First-principles data

InNb$_{2}$V in P4/mmm
functional: DFT (r2SCAN)
spectral position of the reflectivity minimum: 570 nm
R$_{min}$ at the reflectivity dip: 55 %

Pd$_{4}$SnZr in Cmmm
functional: DFT (r2SCAN)
spectral position of the reflectivity minimum: 480 nm
R$_{min}$ at the reflectivity dip: 43 %

EuMg2H6 in P4/mmm
functional: DFT (r2SCAN)
spectral position of the reflectivity minimum: 390 nm
R$_{min}$ at the reflectivity dip: 10 %

YMg11Au in C2/m
functional: DFT (r2SCAN)
spectral position of the reflectivity minimum: 600 nm
R$_{min}$ at the reflectivity dip: 73 %

Sc2Au4ZnAl in R-3m
functional: DFT (r2SCAN)
spectral position of the reflectivity minimum: 460 nm
R$_{min}$ at the reflectivity dip: 37 %

LaPRh in I4$_{1}$md
functional: DFT (r2SCAN)
spectral position of the reflectivity minimum: 690 nm
R$_{min}$ at the reflectivity dip: 45 %

Sc$_{5}$Ti in Cmmm
functional: DFT (r2SCAN)
spectral position of the reflectivity minimum: 420 nm
R$_{min}$ at the reflectivity dip: 43 %

La2InF2 in I4/mmm
functional: DFT (r2SCAN)
spectral position of the reflectivity minimum: 670 nm
R$_{min}$ at the reflectivity dip: 30 %

Y6C2NSe3 in C2/m
functional: DFT (r2SCAN)
spectral position of the reflectivity minimum: 410 nm
R$_{min}$ at the reflectivity dip: 23 %

Y2MgRh2 in Immm
functional: DFT (r2SCAN)
spectral position of the reflectivity minimum: 480 nm
R$_{min}$ at the reflectivity dip: 45 %

La4IrSe3 in Cmmm
functional: r2SCAN+rVV10
spectral position of the reflectivity minimum: 650 nm
R$_{min}$ at the reflectivity dip: 21 %

Pt$_{4}$ScTa in C2/m
functional: DFT (r2SCAN)
spectral position of the reflectivity minimum: 630 nm
R$_{min}$ at the reflectivity dip: 47 %

Rb7Au5H2 in Immm
functional: DFT (r2SCAN)
spectral position of the reflectivity minimum: 600 nm
R$_{min}$ at the reflectivity dip: 3 %

Ru$_{5}$ScZr$_{4}$ in P4/mmm
functional: DFT (r2SCAN)
spectral position of the reflectivity minimum: 470 nm
R$_{min}$ at the reflectivity dip: 47 %

Zn5Al3 in R-3m
functional: DFT (r2SCAN)
spectral position of the reflectivity minimum: 570 nm
R$_{min}$ at the reflectivity dip: 73 %

antiperovskite CNi$_{3}$Zn
functional: DFT (r2SCAN)
spectral position of the reflectivity minimum: 390 nm
R$_{min}$ at the reflectivity dip: 30 %